First-principles data

DFT (PBEsol) predicts that the (001) surface of YNiAl3 (Pnma) (15.8 Å film) has a calculated energy band gap of 0.0 eV.
DFT-LDA gives tetragonal Zr₃Se (I4̄, tetragonal) a calculated energy band gap of 0.0 eV.
PBEsol+D3(BJ) predicts that triclinic MgGaAlS₃Te (P1, triclinic) has a hole effective mass (harmonic mean over directions) of 1.168 m_e.
r2SCAN meta-GGA gives the orthorhombic GeSiC₂ (100) surface (Ama2, orthorhombic) (5.3 Å film) an ionization energy of 5.0 eV.